Calculated properties

| compound | space group | system | theory | result |
|---|---|---|---|---|
| Te1 Ti3 | Cmcm, no. 63 | - | OFR2 | formation energy from the elements -0.34 eV/atom |
| Hf5Ga2C3 | R-3m | at 12 GPa | r2SCAN meta-GGA | relative change in volume ΔV/V$_{0}$ -6.301 % |
| L12 Mn$_{3}$Ge | - | (001)-plane biaxial strain: -2% | optB86b-vdW | mean atomic volume 11.8 Å3/atom |
| GaCl2I | C2/m | - | HSE06+D3 | length of lattice vector a 12.13 angstrom; unit-cell parameter b 7.930 angstrom; lattice parameter c 7.500 angstrom; density 2.991 g/cm3; avg. NN distance r$_{NN}$ 2.257 angstrom; cell angle beta (conventional cell) 124.6 degrees |